Simulation summary

With optB88-vdW, we obtain for a neutral Pt vacancy (site 3 of 3) in Ca2Pt4AgGa3 (P-4m2) (40-atom cell, from the pure elements) (remark: doubtful: it includes the strain energy of another functional's geometry) a defect formation enthalpy ΔHf of 0.81 eV. Calculations on a neutral niobium-on-zinc antisite defect in Nb2Rh9Zn (P4/mmm, #123) (48-atom cell, from the pure elements) with r2SCAN+SOC (remark: doubtful: it includes the strain energy of another functional's geometry) yield a defect formation enthalpy ΔHf of -1.63 eV. With GGA-PBEsol, we obtain for a neutral nitrogen interstitial in Sc2ZrIr9 (P4/mmm, #123) (24-atom cell, from the pure elements) a defect formation enthalpy ΔHf of 0.64 eV. Calculations on the neutral palladium self-interstitial in Sr2PdGa3 (P-6m2, #187) (24-atom cell, from the pure elements) with PET-OMat-S (machine-learned potential) yield a defect formation enthalpy ΔHf of 0.11 eV. With HSE, we obtain for a neutral ruthenium-on-palladium antisite defect (5-fold site) in La2Pd3RuGe4 (P-4m2, #115) (30-atom cell, from the pure elements) (remark: doubtful: it includes the strain energy of another functional's geometry) a defect formation enthalpy ΔHf of 0.90 eV. With r²SCAN, we obtain for a neutral palladium vacancy defect (next to 4 Cu, 4 Pd and 4 Sn) in Pd4Cu3Sn2 (C2/m, #12) (36-atom cell, from the pure elements) a defect formation enthalpy ΔHf of 1.17 eV. Calculations on a neutral calcium-on-tin antisite defect (next to 8 Ca and 2 Sn) in Ca4MgSn3 (C2/c, #15) (32-atom cell, from the pure elements) with r²SCAN (remark: doubtful: it includes the strain energy of another functional's geometry) yield a defect formation enthalpy ΔHf of 1.73 eV. Calculations on a neutral La vacancy in La2YSb2 (P4/mbm) (30-atom cell, from the pure elements) with PET-MAD-S 1.6 (machine-learned potential) yield a defect formation enthalpy ΔHf of 2.38 eV. Calculations on a neutral Rb-on-K antisite in Rb2KAu3Bi2 (R-3m) (32-atom cell, from the pure elements) with HSE (remark: doubtful: it includes the strain energy of another functional's geometry) yield a defect formation enthalpy ΔHf of -0.09 eV. Calculations on a neutral carbon interstitial in Ti6GaSn2 (P31m, #157) (27-atom cell, from the pure elements) with optB88-vdW (remark: doubtful: it includes the strain energy of another functional's geometry) yield a defect formation enthalpy ΔHf of -0.64 eV. Calculations on a neutral sulfur vacancy defect (6-fold site) in Ca3Y3AgS8 (R-3m, #166) (30-atom cell, from the pure elements) with GGA-PBEsol yield a defect formation enthalpy ΔHf of 4.77 eV. With GGA-PBEsol, we obtain for a neutral molybdenum vacancy defect in V2MoCo (Fm-3m, #225) (32-atom cell, from the pure elements) a defect formation enthalpy ΔHf of 1.79 eV.